Calculations on KLaHfTiO6 (F-43m) with PBE (remark: doubtful: the cell and its end members may not have kept one structure) yield an energy of mixing from KLaTi2O6 and KLaHf2O6 in the Fm-3m structure of 3.812 meV/atom.